First-principles data

Formula, System, Theory, Remark, r‡(H–N) for the reacting atoms [angstrom], r‡(Hf–S) for the reacting atoms [angstrom], r‡(S–H) for the reacting atoms [angstrom], r‡(Hf–N) for the reacting atoms [angstrom]
amorphous HfO2 with 6.7 OH per nm², "reaction [C2H4S2]H* + Hf(NMe2)4 → [C2H4S2]Hf(NMe2)3* + HNMe2 (Hf(NMe2)4 = tetrakis(dimethylamido)hafnium) at a full inhibitor layer of 1,2-ethanedithiol (bound by ethanedithiol + OH* → C2H5S2* + H2O; 3.3 per nm²), less one molecule per cell,, 1.19 nm² cell", r²SCAN+rVV10, one patch of a glass that a learned potential made, 1.54, 2.95, 1.51, 2.13